{"formula": "Si3H8* → SiH3SiH2SiH2* + H* step on a NiSi(111) slab with Ni/Si termination and 0.6 iPr-dad per nm² already adsorbed", "case": "1.54 nm² cell, iPr-dad: 1,4-diisopropyl-1,4-diazabutadiene", "xc": "harmonic transition-state theory on r²SCAN+rVV10//rev-vdW-DF2", "remark": "the same calculation in rev-vdW-DF2 missed its lab check on clean surfaces' barriers; an adsorbed state may be short-lived; getting through the layer probably has a higher barrier; no saddle, as the path falls straight to the products", "log10 of the forward rate constant in s⁻¹ (200 °C)": 13.0, "log10 of the forward rate constant in s⁻¹ (300 °C)": 13.1, "log10 of the forward rate constant in s⁻¹ (400 °C)": 13.1}
{"formula": "amorphous phase of In-Ga-Zn-O with 1:4:1 cation stoichiometry", "case": "O atom (bonded to 3 Ga; 3.08 Å from the defect) at interstitial H (charge -1; as H on metal; nearest metals Zn at 1.6 Å, Ga at 1.8 Å, Ga at 2.4 Å, Ga at 2.8 Å and Ga at 2.9 Å)", "xc": "DFT (r2SCAN)", "remark": "such values missed their lab check; a learned potential made the glass; usually not the lowest form at this charge; includes a lasting rearrangement of the glass", "quadrupole coupling C_Q of ¹⁷O [MHz]": 6.41, "field-gradient asymmetry η": 0.15}
{"formula": "zinc telluride", "sg": "F-43m", "case": "H interstitial defect (H_i), net charge -1 e", "xc": "DFT (r2SCAN)", "distance from H to Zn (the 2 nearest Zn) [Å]": 1.71, "distance from H to Zn (the 3rd to 4th nearest Zn) [Å]": 2.80, "distance from H to Te (the 4 nearest Te) [Å]": 3.14, "distance from H to Te (the 5th nearest Te) [Å]": 3.15, "distance from H to Te (the 6th nearest Te) [Å]": 3.16}
{"formula": "Ni2Al3", "sg": "P-3m1", "case": "free-standing [10-10] NW (diameter 0.74 nm), 22 atoms/cell, cell formula Al14Ni8, 300 K, I ∥ wire axis", "xc": "PBEsol on rescaled r²SCAN geometries", "remark": "not checked against measurements; partly reconstructed from the ideal cut; a lower structure may have been missed; gapped, so only thermal carriers conduct and the value is very unsure", "ballistic conductance [G₀]": 0.718, "ballistic conductance per cross-sectional area [×10¹⁵ S/m²]": 0.130, "ratio to the bulk's ballistic conductance per area": 0.215, "ratio to the bulk's conductivity (at the same constant relaxation time)": 0.0625}